At the r2SCAN-D4/SMD//B3LYP-D4 with no outer waters level, F⁻ binding to [ZrF3(H2O)5]⁺ in water (giving [ZrF4(H2O)4] + H2O) (remark: the same calculation in ωB97M-V/SMD missed its lab check; the method's mean absolute error on like measurements is 8.8 log units) shows a decadic logarithm of the complexation constant at 25 °C of 22.8. According to rev-vdW-DF2//r2SCAN+rVV10, the reaction N-H* + MoOCl4 → N-MoCl4(OH)* on AlN(0001), with NH2 on three in four of the top Al atoms and NH3 on the rest (1.00 nm² cell) (remark: not checked against measurements; other bonds change too; the polar slab has an unscreened field) has a ΔEr for forming the adsorbed products from the non-interacting reactants, with the surface annealed of -0.54 eV. At the DD-r2SCAN level, a complex of an oxygen self-interstitial and an oxygen self-interstitial (O(i)–O(i)) in quartz (silica) in P3_221 (energetically preferred configuration in each charge state) (remark: not checked against measurements) shows an algebraically smallest eigenvalue of Pij, the elastic dipole tensor, in the -2 charge state with EF at the valence-band edge (positive if the crystal expands) of 1.2 eV, a middle of the three eigenvalues of the elastic dipole P, charge state q = -2, Fermi level pinned at the VBM, P > 0 for expansion of 9.2 eV and a highest principal component of the elastic dipole tensor, P_max (charge state -2, Fermi level at the valence band maximum, positive for expansion of the host) of 14.0 eV. At the LAK on r2SCAN geometries level, an O atom (of a hydroxyl; neighbours Zn at 1.99 Å (which has 4 O), Zn at 2.01 Å (4 O), Zn at 2.02 Å (4 O); H at 0.995 Å; 1.0 Å from the defect) at interstitial H (charge +1; as a hydroxyl; nearest metals Zn at 2.5 Å, Zn at 2.5 Å, Zn at 2.5 Å, Zn at 2.6 Å and Zn at 2.7 Å) in amorphous indium zinc oxide with an atomic In:Zn ratio of 1:3 (remark: such values missed their lab check; a learned potential made the glass) shows a ¹⁷O NMR quadrupolar coupling parameter C_Q of -4.51 MHz and a quadrupole asymmetry parameter η of 0.55. According to HSE06, the titanium interstitial (Ti(i)) in 4H-silicon carbide (4H polytype, charge +1, spin 3/2, about C3v symmetry, nucleus: Ti with 6 C at 2.12 to 2.34 Å and 6 Si at 2.22 to 2.47 Å, part of the defect and with the most spin) (remark: transition-metal guests' couplings missed their lab check; the orbital term is left out, and may be large) has an anisotropic HFCC b(⁴⁷Ti) in A∥ = A_iso + 2b of -0.19 MHz. At the PBEsol level, diffusion of Au along the Σ9 (221)[1-10] symmetric tilt grain boundary of fcc Cu (remark: the same calculation in r2SCAN missed its lab check; may depend on the cell's width) shows an activation energy for migration of the Au–vacancy pair on Cu sites along [1-10] of 0.81 eV and an Au interstitial(cy) migration barrier along [1-10] of 0.53 eV. At the HSE06 level, a vacancy on an inner site of S in free-standing monolayer TiS3 (remark: depends on the cell's size; the same atoms are lower as another defect; not checked against measurements) shows a neutral formation energy referenced to α-S of 2.70 eV, a defect formation energy in the neutral charge state, Ti-rich limit of 1.20 eV and a defect formation energy in the neutral charge state, S-rich limit of 2.70 eV. At the r2SCAN+rVV10 level, a shorted capacitor of wurtzite AlN (0001) between Ru(0001) electrodes (10 cation planes thick, hcp Ru strained to fit the film, abrupt single-domain model, at the interface that the polarization points away from) (remark: not checked against measurements) shows a distance between the film's outermost cation plane and the first electrode plane of 2.64 Å, an electrode rumpling (first atomic layer) of 0.05 Å, an areal Bader charge density of the nearer half of the electrode of 2.91 e/nm², a mean N Bader charge (outermost N sites of the film) of -2.08 e and a largest outward offset of the film's N from its terminal cation layer of 0.61 Å. According to r2SCAN+rVV10, ZrO2 (polar orthorhombic, Pca2_1) co-doped with La on 3.12% and Y on 3.12% of cation sites, with charge-compensating vacancies on 1.56% of the O sublattice (fully relaxed, one Zr30LaYO63 special quasirandom structure (SQS), single-domain, x_1 along the long axis and x_3 along P, with P referenced to fluorite) (remark: not checked against measurements) has an e33 piezoelectric coefficient of -1.72 C/m2, an e31 piezoelectric coefficient of -1.48 C/m2, an e32 piezoelectric coefficient of -2.01 C/m2, an e15 piezoelectric coefficient of -0.23 C/m2 and an e24 piezoelectric coefficient of 0.67 C/m2. At the optB88-vdW//rev-vdW-DF2 level, conversion of surface-bound cyclo[C(C(C)(CH2))CCHC(CH3)(O)CHCH] to cyclo[C(C(C)(CH2))CCC(CH3)(O)CHCH] by O adatoms, with OH* as co-product, on Ru(10-11) (remark: the same calculation in rev-vdW-DF2 missed its lab check; the barrier may be too low, as DFT didn't follow the whole path) shows an energy barrier measured from the isolated adsorbed reactants of 1.52 eV. At the r2SCAN+rVV10 level, the reaction Si-N + HF → Si-F + H-N of one molecule with one Si-N bond in H-containing amorphous SiOCN (11 at.% H, simulated as Si40O40N18C10H14) (at one 1.77 Å bond picked as typical, with the attacked Si bonded to 1 O, 2 N and 1 C, and the leaving N to 3 Si at angles of 107° and 122° to the bond, in the product) (remark: the glass is a bond-switching model; the molecule splits at another bond first; the attacked bond doesn't fully break) shows a Bader charge on the attacked Si atom of 3.08 e, a Bader charge of the leaving nitrogen of -2.00 e, a Bader charge on the F atom of the molecule of -0.89 e and a partial charge (Bader) on the transferred H of 0.46 e. According to r²SCAN, a Zn atom (bonded to 4 O at 1.93 to 2.00 Å) in amorphous multicomponent oxide with In, Ga and Zn cations in a mole ratio of 4:2:3 (non-defective cell, melt-quench realization 2) (remark: such values missed their lab check; a learned potential made the glass) has an electric quadrupole interaction constant C_Q(⁶⁷Zn) of 16.0 MHz and a quadrupole asymmetry parameter η of 0.78. According to one-shot HSE06 on r2SCAN+rVV10 orbitals and geometries, a free-standing (001) film of 6 cation layers cut from monoclinic (P21/c) ZrO2 (with 2 × (O added as a peroxide) on each face per 27 Å² cell) (remark: this method missed its lab check; the k-mesh can miss a band edge) has an E_vac − E_VBM(bulk) averaged over both surfaces of 9.54 eV. At the rev-vdW-DF2 level, CH3CH2CH* → CH3CH2C* + H* on the Si-terminated tetragonal MoSi2(112) surface (remark: not checked against measurements) shows a reaction energy for separately adsorbed reactants and products of -0.32 eV. At the harmonic transition-state theory on rev-vdW-DF2 level, AlClF(ads) → AlF(ads) + Cl(ads) on RhAl(110) with mixed Al/Rh termination (remark: this method missed its lab check on barriers) shows a log10 kf(200 °C) in s⁻¹ of 10.3, a log10 kf(300 °C) in s⁻¹ of 10.7, a log10 kf(400 °C) in s⁻¹ of 11.1 and a log10 of the reverse rate constant in s⁻¹ at 300 °C, per site at unit coverages of 10.8. At the r2SCAN+rVV10 level, the reaction Si-N + HF → Si-F + H-N of one molecule with one Si-N bond in silicon-rich hydrogenated amorphous silicon nitride (SiN:H) with 13% H (modelled as Si52N56H16) (at one 1.75 Å bond picked as typical, with the attacked Si bonded to 4 N, and the leaving N to 3 Si at angles of 118° and 127° to the bond) (remark: the glass is a bond-switching model) shows a ZPE correction to the energy of the unreacted molecule next to the bond (relative to the free gas and bare glass) of 0.07 eV. At the r²SCAN level, wurtzite AlN alloyed with Mg and Si at 4.17% and 4.17% of the cation sites, respectively (zero external stress, random alloy modelled by one Al44Mg2Si2N48 SQS) (remark: not checked against measurements) shows a lattice constant a of 3.109 Å and a lattice parameter c of 4.983 Å. At the PBEsol (partly with r2SCAN force constants) + T-matrix and Boltzmann transport level, nickel on the aluminum site (Ni(Al)) in α-alumina (charge state -1, 2 unpaired electrons, free-carrier scattering neglected, defect concentration 1 × 10²⁰ cm⁻³, directionally averaged) (remark: the same calculation in r2SCAN missed its lab check on dopants that give free carriers; the defect's scattering is probably a little low; leaves out scattering by the defect's spin or reorientation) shows a kL (T = 300 K, boundary scattering length 20 nm) of 11.2 W/mK, a kL (T = 300 K, boundary scattering length 100 nm) of 18.0 W/mK and a kL (T = 300 K, boundary scattering length 1000 nm) of 26.3 W/mK. According to HSE06 (partly with r2SCAN force constants) + T-matrix, the nickel interstitial (Ni(i)) in zinc-blende gallium arsenide in F-43m (neutral charge state) (remark: not checked against measurements) has a phonon frequency at the scattering resonance of 3.6 THz. At the r2SCAN+rVV10//rev-vdW-DF2 level, SiCl2 loss from the ring (cyclo[CH(SiCl2)CHCHCHCH]* → (Cp)* + SiCl2*) on the Si-terminated (011) face of PtSi with axes b < a < c (remark: the same calculation in rev-vdW-DF2 missed its lab check) shows an activation energy from the adsorbed reactant of 1.58 eV. At the r2SCAN with semicore states level, an O atom (bonded to 2 Ga and 1 Zn at 1.80 to 2.00 Å) in InGaZnO4 in the amorphous phase (non-defective cell, melt-quench realization 4) (remark: such values missed their lab check; a learned potential made the glass) shows a ¹⁷O NMR quadrupolar coupling parameter C_Q of 5.77 MHz. According to r2SCAN+rVV10//rev-vdW-DF2, Al(C2H5)3I on the γ-TiAl(110) surface terminated by Al (remark: the same calculation in rev-vdW-DF2 missed its lab check; the slab's lower magnetic state isn't used) has a formation energy w.r.t. Al(s) + CH4(g) + HI(g) + H2(g) of 2.36 eV. According to rev-vdW-DF2//r2SCAN+rVV10, the ligand transfer Cl* + Hhfac → hfac* + HCl, which hands hfac to a top Hf atom (originally bonded to 4 O and 3 Cl) on m-HfO2(-111) chlorinated to 9.2 Cl per nm² (A = 1.31 nm² per surface cell) (remark: not checked against measurements; includes the strain of a crowded layer) has an adsorption energy of the reactant in the initial state, negative when bound of -0.45 eV. According to optB88-vdW//rev-vdW-DF2, an adlayer of NH3 on Si-terminated TiSi2(111) in the C54 phase (lateral cell area: 1.36 nm²) (remark: not checked against measurements) has an average adsorption energy per adsorbate at a coverage of 0.7 nm⁻² (negative if bound) of -0.69 eV, an average adsorption energy per adsorbate at a coverage of 2.9 nm⁻² (negative if bound) of -0.51 eV and an average adsorption energy per adsorbate at a coverage of 4.4 nm⁻² (negative if bound) of -0.40 eV.